{"formula": "amorphous Al2O3 covered by BaNi", "xc": "r2SCAN with HSE06 band edges", "remark": "a learned potential made the glass; doubtful", "p-type barrier height [eV]": 5.053}
{"formula": "amorphous Al2O3 covered by RhW", "xc": "r2SCAN with HSE06 band edges", "remark": "a learned potential made the glass; doubtful", "p-type barrier height [eV]": 3.909}
{"formula": "amorphous HfSiO4 covered by crystalline Ti3Ru, interfacial oxygen 7 nm⁻²", "xc": "r2SCAN with HSE06 band edges", "remark": "a learned potential made the glass; doubtful", "p-type barrier height [eV]": 4.499}
{"formula": "largely disordered Ni3Zr on amorphous ZrO2 with 7 O/nm² between them", "xc": "r2SCAN with HSE06 band edges", "remark": "a learned potential made the glass; doubtful", "p-type barrier height [eV]": 3.746}